Simulation summary

ordered InAs$_{0.25}$P$_{0.75}$ (space group P$\bar{4}$3m, cubic), Te on the P site, atomically ordered alloy by HSE06 => nearest-neighbour Te–In distance, charge state +1 2.84 Å, off-center displacement of Te (charge state +1) 0.01 Å